wolframite-type MoNiO₄, Au(Ni), 1 in 4 / HISS (remark: not the ground state) / calculated energy gap between occupied and unoccupied states 1.522 eV / total magnetic moment per cell 7 Bohr magnetons / maximum site-projected spin moment 1.770 Bohr magnetons
Ta5Nb2N7 in P-6m2 / HSE / calculated energy gap between occupied and unoccupied states 0.000 eV
CrAs₂ in Pnn2, neutral V(Cr), 36-atom cell / HSE (remark: doubtful: the moment doesn't fit the electron count, so bands are partly filled on this k-mesh) / calculated energy gap between occupied and unoccupied states 0.000 eV / total magnetic moment per cell 2.253 Bohr magnetons / maximum site-projected spin moment 2.965 Bohr magnetons
Bi₃TeS₂ in P3̄m1, neutral V(S) (6-fold site), 48-atom cell / DFT-LDA / calculated energy gap between occupied and unoccupied states 0.000 eV
3R-InCuO₂, Mn(In), 1 in 7 / HSE / calculated energy gap between occupied and unoccupied states 1.340 eV / total magnetic moment per cell 4 Bohr magnetons / maximum site-projected spin moment 3.880 Bohr magnetons
Ag2CdSnSe4 in I-42m, P substituting for Se, 1 in 20 / DFT-LDA (remark: doubtful: the moment doesn't fit the electron count, so bands are partly filled on this k-mesh) / calculated energy gap between occupied and unoccupied states 0.000 eV
CaSr₄S₅ in I4/mmm, neutral Hᵢ, 30-atom cell / DSH / calculated energy gap between occupied and unoccupied states 2.417 eV / total magnetic moment per cell 1 Bohr magnetons / maximum site-projected spin moment 0.544 Bohr magnetons
SnCdNa₂Cl₆ in R3, Se(Cl) (site 1 of 2), 1 in 24 / ωB97X / calculated energy gap between occupied and unoccupied states 5.587 eV / total magnetic moment per cell 1 Bohr magnetons / maximum site-projected spin moment 0.271 Bohr magnetons
SrSiV₂O₈ in P3̄, neutral v(O) (3-fold site), 36-atom cell / r2SCAN0 / calculated energy gap between occupied and unoccupied states 3.695 eV / total magnetic moment per cell 2 Bohr magnetons
In₂AsBi in I4̄2d / GGA-PBEsol / calculated energy gap between occupied and unoccupied states 0.000 eV
CuC₄N₂H₄Cl₂, Hg(Cu) in a sheet, 1 in 4 / DFT-LDA / calculated energy gap between occupied and unoccupied states 0.202 eV
zinc-blende HgTe, Ge(Te), 1 in 27 / B1WC (remark: doubtful) / calculated energy gap between occupied and unoccupied states 0.143 eV / total magnetic moment per cell 2 Bohr magnetons
SnSiGe₂ in Amm2 / r2SCAN+SOC / calculated energy gap between occupied and unoccupied states 0.132 eV
Zr₃HfS₄Se₄ in P1, Sb(S) (site 2 of 4), 1 in 8 / TM / calculated energy gap between occupied and unoccupied states 0.000 eV
GaIn₂As₃ in R3, Sn(In) (site 2 of 2), 1 in 8 / GGA-PBEsol / calculated energy gap between occupied and unoccupied states 0.000 eV
stannite SnCdAg₂S₄, Bi(Sn), 1 in 4 / GGA-PBEsol / calculated energy gap between occupied and unoccupied states 0.000 eV
In₂NP in P3m1, C(N) (site 1 of 3), 1 in 9 / r²SCAN / calculated energy gap between occupied and unoccupied states 0.000 eV
CsAgPbF6 in P312 / HSE / calculated energy gap between occupied and unoccupied states 3.481 eV
SnHgAs₂ in I4̄2d, Ge(Sn), 1 in 8 / HSE / calculated energy gap between occupied and unoccupied states 0.023 eV
ZrHf₂S₄Se₂ in P3m1, As(Se) (next to 3 Hf), 1 in 8 / HSE06+D3(BJ) / calculated energy gap between occupied and unoccupied states 0.000 eV
stannite SnCdCu₂Se₄ in I4̄2m, Ir(Sn), 1 in 4 / DFT-LDA / calculated energy gap between occupied and unoccupied states 0.000 eV
VMo₃S₆Se₂ in P6̄m2, Sb(Mo) (site 2 of 2), 1 in 9 / HSE (remark: doubtful: the moment doesn't fit the electron count, so bands are partly filled on this k-mesh) / calculated energy gap between occupied and unoccupied states 0.000 eV / total magnetic moment per cell 3.556 Bohr magnetons / maximum site-projected spin moment 1.241 Bohr magnetons
K2NiBr5 in I4mm, Se substituting for Br (5-fold site), 1 in 20 / HISS / calculated energy gap between occupied and unoccupied states 1.046 eV / total magnetic moment per cell 3 Bohr magnetons / maximum site-projected spin moment 1.352 Bohr magnetons
MgPbSn2Te4 in P2/m / GGA-PBEsol / calculated energy gap between occupied and unoccupied states 0.000 eV
LaPS in Pnma, Si(P), 6.25% Si / GGA-PBEsol / calculated energy gap between occupied and unoccupied states 0.089 eV
Pb₂AgClBr₄ in C2/m, Bi(Pb), 1 in 6 / vdW-DF-cx / calculated energy gap between occupied and unoccupied states 0.636 eV
3R-InSe, Ni(In) (site 2 of 2), 1 in 14 / DFT-LDA / calculated energy gap between occupied and unoccupied states 0.000 eV
Sn₄TiSe₁₀, atomically thin sheet / GGA-PBEsol / calculated energy gap between occupied and unoccupied states 0.000 eV
PdSe₂ in P2₁/c / DFT-LDA / calculated energy gap between occupied and unoccupied states 0.000 eV
TiHf₂GeO₈ in P2, neutral V(Hf) (site 2 of 2), 36-atom cell / r2SCAN+D3(BJ)-ATM / calculated energy gap between occupied and unoccupied states 0.925 eV
AlCa₂GeP in P2₁/m, Hg(Al), 25% Hg / GGA-PBEsol / calculated energy gap between occupied and unoccupied states 0.000 eV
pyrite-type PbO₂ in Pa3̄, Bi(Pb), 1 in 16 / WC / calculated energy gap between occupied and unoccupied states 0.000 eV